Computed values

Sr4Au3Sn (space group Pmm2) / r2SCAN / small-sphere absorption in water over the 400–700 nm range 31 μm²/μm³ / small-sphere absorption in water over the 700–1350 nm range 9.0 μm²/μm³
CaU₂O₇ (space group No. 166) / r2SCAN shifted to the HSE06 gap / direct absorption edge (α = 1 μm⁻¹) 3.62 eV / calculated onset–gap separation (E_onset − E_gap) 0.28 eV / direct absorption edge (α = 10 μm⁻¹) 3.62 eV / direct optical absorption coefficient α at λ = 589 nm 0.00 per μm / ideal solar cell efficiency η (thickness L = 0.5 μm, direct absorption) 0.8 %
YZr₄Ir₅ (space group No. 123) / r2SCAN (remark: elastically unstable) / second-order elastic constant C11 141 GPa / second-order elastic constant C12 207 GPa / second-order elastic constant C13 149 GPa / second-order elastic constant C33 267 GPa / second-order elastic constant C44 45.0 GPa / second-order elastic constant C66 59.2 GPa
GeRuTe (space group No. 14), 99Ru Mössbauer spectrum / r2SCAN / isomer shift at Ru nuclei with respect to a metallic Ru absorber -0.51 mm/s / ruthenium nuclear quadrupole coupling e²Qq 0.97 mm/s / Ru-site V_zz 12.6 ×10²¹ V/m² / electric field gradient asymmetry η at the ruthenium nucleus 0.93